Computed values

Br_Nb defect 3.3 Å beneath the Si-terminated (10-12) surface of NbSi2, Br moves off-site on relaxation; rev-vdW-DF2 (remark: this method missed its lab check on pure metals; a host atom moved far off its site; metastable, as a structure with a displaced host atom lies over 1 eV lower; reference state: a host atom moved far off its site); impurity segregation energy, E(this site) − E(same site type 4.1 Å deep): -0.40 eV